When the gas-phase reaction CH2CHOH → CH2CO + H2 is calculated with PBE0-D3(BJ) (remark: not checked against measurements), the reaction enthalpy at 298 K is 82.1 kJ/mol and the reaction entropy at 298 K and 1 bar is 116 J/(mol K).

We ran harmonic transition-state theory on optB88-vdW//rev-vdW-DF2 on the reaction Ru(CF3C(O)CC(CF3)O)* → Ru* + CF3C(O)CC(CF3)O* on Ru(0001) (remark: the same calculation in rev-vdW-DF2 missed its lab check on barriers; the saddle has no imaginary mode on a rigid slab) and found that its log10 of the forward rate constant in s⁻¹ (200 °C) is 7.3, its log10 of the forward rate constant in s⁻¹ (300 °C) is 8.3, its log10 of the forward rate constant in s⁻¹ (400 °C) is 9.1 and its log10 of the backward rate constant in s⁻¹ (300 °C, per site at unit coverages) is 8.7.

When the step in which adsorbed TaBr₅ and adsorbed AlI₂ react to give adsorbed TaBr₄ and adsorbed AlBrI₂ on Al-terminated Al₃Ta(110) is calculated with optB88-vdW//rev-vdW-DF2 (remark: this method puts whole depositions too far uphill), the reaction energy (each species adsorbed separately) is -1.49 eV.

When the etch step (*Si)SiF3 + F2(g) → *SiF + SiF4(g) (F2 breaking the last Si-Si back bond; once the site has reacted with 2 F2) on 2×1-reconstructed Si₀.₅Ge₀.₅(100) surface, one F per dimer atom (at a site where one Si atom starts bonded to F at 1.56, F at 1.59, F at 1.60, Si at 2.34 Å, 1.22 nm² cell) is calculated with HSE06-D3(BJ)//r2SCAN+rVV10 (remark: not checked against measurements; one random arrangement of the alloy), the adsorption energy before reaction (negative if bound) is -0.06 eV and the reaction energy (from the separated reactants to the separated products) is -7.54 eV.

We ran ωB97X-D3(BJ) on the gas-phase silylation Ir(acac)(CO)2 + SiH4 → Ir(SiH3)(CO)2 + Hacac (Hacac: acetylacetone (enol), acac: acetylacetonate) and found that its Ir-O distance (reacting bond in the first reactant) is 2.04 Å, its Ir-O Mayer bond order (reacting bond in the first reactant) is 0.94, its Hirshfeld charge on the Ir in the first reactant is 0.09 e, its H-Si distance (reacting bond in the second reactant) is 1.48 Å and its H-Si Mayer bond order (reacting bond in the second reactant) is 0.96.

We ran B2GP-PLYP-D3(BJ)//ωB97X-D3(BJ) on the gas-phase dissociation Ta(NtBu)(NH2)3 → Ta(NH2)3 + NtBu (remark: not checked against measurements) and found that its bond dissociation energy at 0 K is 6.41 eV.

We ran transition-state theory with Eckart tunneling on PW6B95-D3(BJ)//ωB97X-D3(BJ) on the gas-phase protolysis CoCp(CO)2 + N2H4 → Co(NH2NH)(CO)2 + CpH (remark: the same calculation in ωB97M-V missed its lab check on rates) and found that its log10 of the rate constant in cm³ molecule⁻¹ s⁻¹ (100 °C, high-pressure limit) is -36.1, its log10 of the rate constant in cm³ molecule⁻¹ s⁻¹ (200 °C, high-pressure limit) is -31.6, its log10 of the rate constant in cm³ molecule⁻¹ s⁻¹ (300 °C, high-pressure limit) is -28.7 and its log10 of the rate constant in cm³ molecule⁻¹ s⁻¹ (400 °C, high-pressure limit) is -26.6.

When the band of the rock of CH2 bonded to C and N (mixed with the rock of CH3 bonded to C; rock of CH3 bonded to N; the higher in wavenumber of 2 such; one mode per cell) at the reacting site after the step N-H* + Hf(NEtMe)4 → N-Hf(NEtMe)3* + HNEtMe on AlN(101̄0) with NH₂ and H coadsorbed one per site on all first-layer Al and N atoms respectively (0.9 nm² cell) is calculated with DFT-PBEsol (remark: the product may have lower forms), the harmonic wavenumber is 1114 cm-1.

When C2H4 adsorbed on bare Ir(111) (coverage 0.98 per nm², intact) is calculated with vdW-DF2, the shortest bond from adsorbate C to surface Ir is 2.21 Å.

We ran r2SCAN on HSE06 geometries on P on Si's site next to interstitial H in alpha-quartz SiO2 in P3221 (charge -1, spin 1/2, about C1 symmetry, nucleus: O with 1 Si at 1.59 Å and 1 P at 1.72 Å, 1.72 Å from the atom with the most spin) (remark: this charge is never the stable one; in a test radical the isotropic part was over 25% off the all-electron value) and found that its isotropic ¹⁷O hyperfine coupling a is -75.7 MHz and its axial ¹⁷O hyperfine coupling b (A∥ = a + 2b) is -10.0 MHz.

When the elementary step CH₂CHCHC* + * → CHCHCHC* + H* on Rh(211) is calculated with RPBE//rev-vdW-DF2 (remark: not checked against measurements), the reaction energy (each species adsorbed separately) is 0.15 eV.

When an O atom (bonded to 1 Ga and 3 Zn; 3.32 Å from the defect) at an O vacancy holding two H (charge 0; as two H on metals; the missing O was bonded to 1 Ga and 3 Zn; nearest metals Ga at 1.9 Å, Zn at 2.0 Å, Zn at 2.0 Å, Zn at 2.3 Å and Ga at 3.4 Å) in amorphous oxide with a metal composition of In:Ga:Zn = 1:3:6 is calculated with DFT-r2SCAN (remark: such values missed their lab check; a learned potential made the glass), the quadrupole coupling C_Q of ¹⁷O is -2.91 MHz and the field-gradient asymmetry η is 0.77.

We ran RPBE-D3//r2SCAN+rVV10 on O₂ on clean amorphous InGaZnO₄ (coverage 0.86 per nm², intact) (remark: not checked against measurements; one small patch, and a learned potential made the glass) and found that its adsorption energy (negative if bound) is -0.15 eV.

When the reaction Si-N + H2S → Si-SH + H-N of one molecule with one Si-N bond in Si₃N₄ glass (mean over 3 typical bonds) is calculated with rev-vdW-DF2 on r2SCAN+rVV10 geometries (remark: barely checked against measurements; a learned potential made the glass; probably about 0.2 eV too low, to judge by coupled cluster on molecules; many such bonds gave no path; at some sites the attacked bond doesn't fully break; at some sites the search may have missed a lower form; at some sites a higher saddle may lie on the way; at some sites it includes the molecule's move from another atom, where it may react more easily), the activation barrier (from the molecule's lowest state beside the bond) is 0.95 eV.

When tetragonal Pd₂LaSi₂ in I4/mmm is calculated with r2SCAN + Boltzmann transport (remark: this method missed its lab check), the phonon-limited resistivity at 373 K (along a) is 32.3 μΩ cm, the phonon-limited resistivity at 373 K (along c) is 13.7 μΩ cm and the phonon-limited resistivity at 373 K (averaged over directions) is 22.3 μΩ cm.

We ran r2SCAN+rVV10//rev-vdW-DF2 on atomic Cl adsorbed on Si-terminated IrSi(011) (axes b < a < c) (1.57 nm² cell) (remark: not checked against measurements) and found that its mean formation energy per adsorbate (10.2 per nm², against Cl2(g)) is -1.93 eV.

When a free-standing (011) film of 8 cation layers cut from polar orthorhombic (Pca21) HfO2 (polar axis c, with 1 × (O replaced by N on the positive face and O replaced by F on the negative face) per 37 Å² cell) is calculated with HSE06 on r2SCAN+rVV10 geometries (remark: not checked against measurements; the k-mesh can miss a band edge), the electron affinity (from the bulk band edge, polarization's positive face) is 0.99 eV and the electron affinity (from the bulk band edge, polarization's negative face) is 1.14 eV.

We ran HSE06 + one-dimensional multiphonon theory on Ag_Ga in β-Ga₂O₃ (on the Ga site with 6 O neighbours at a mean 2.00 Å, net spin 0 μB at charge +2 and 1 μB at charge +1) (remark: the host also self-traps holes; the repulsion is overstated; depends on where the coupling is taken; such values missed their lab check badly, and real capture can be far faster) and found that its direct multiphonon capture cross-section at 300 K (hole capture at charge +1) is 2.3e-21 cm², its direct multiphonon capture cross-section at 150 K (hole capture at charge +1) is 3.2e-23 cm², its direct multiphonon capture cross-section at 450 K (hole capture at charge +1) is 1.9e-20 cm², its direct multiphonon capture coefficient at 300 K (hole capture at charge +1) is 1.4e-14 cm³/s and its activation energy of the capture cross-section near 300 K (hole capture at charge +1) is 0.15 eV.

We ran optB88-vdW on rev-vdW-DF2 geometries on an ordered monolayer of the alkyne C14H26 (R-C≡CH → RCC* + ½ H2, R = dodecyl) on clean cobalt (0001) surface (4.76 molecules per nm², 1 per cell) (remark: not checked against measurements) and found that its reaction energy per molecule (from the uncoated surface and the gas, negative if favourable) is -3.21 eV.

When V_O-N_O in alpha-Al₂O₃ (charge 0, spin 1/2, about C1 symmetry, nucleus: N with 4 Al at 1.83 to 1.88 Å, part of the defect, 4.12 Å from the atom with the most spin) is calculated with DD-PBE0 on HSE06 geometries, the isotropic ¹⁴N hyperfine coupling a is 12.8 MHz, the axial ¹⁴N hyperfine coupling b (A∥ = a + 2b) is 3.17 MHz, the quadrupole coupling eQVzz/h of ¹⁴N is 1.26 MHz and the net spin on the atom (in its Voronoi cell) is 0.063 electrons.

We ran RPBE//rev-vdW-DF2 on the reaction cyclo[CH2CH2CH2CHCH]* → cyclo[CH2CH2CHCHCH]* + H* on Si-terminated tetragonal MoSi2(112) (remark: not checked against measurements; the surface itself rearranges) and found that its reaction energy (each species adsorbed separately) is 0.00 eV.

Measurements on Al (Fm-3m) find a work function of 4.25 eV. When a (501) slab of cubic Al in Fm3̄m (unreconstructed, vicinal to (100)) is calculated with RPBE on rescaled PBEsol geometries (remark: not checked against measurements), the work function is 4.2 eV.

We ran B3LYP-D4/C-PCM on the third intermediate in the aqueous cleavage of the Si-N bond of Si(NH2)3-N(CH3)SiH3 (a cluster model of SiCN) by OH⁻ (3 further explicit waters, etchant at 1 mol/L, associative path; at this point: adduct) and found that its Si-N distance (bond to the leaving group) is 1.970 Å, its Si-O distance (new bond) is 1.665 Å and its angle between the new bond and the bond to the leaving group is 88 degrees.

We ran transition-state theory on rev-vdW-DF2//r2SCAN+rVV10 on MoO2Cl2 adsorbed on a full inhibitor layer of butanoic acid (bound by nPrCOOH → C4H7O* + O* + ½ H2; 3.9 per nm²), less one molecule per cell, on pristine Mo(110) (1.54 nm² cell) (remark: not checked against measurements; with estimated vibrations) and found that its Arrhenius activation energy of molecular desorption (400 °C) is 2.23 eV, its log10 of the rate constant of molecular desorption in s⁻¹ (250 °C) is -3.4, its log10 of the rate constant of molecular desorption in s⁻¹ (400 °C) is 1.5 and its log10 of the rate constant of molecular desorption in s⁻¹ (550 °C) is 4.5.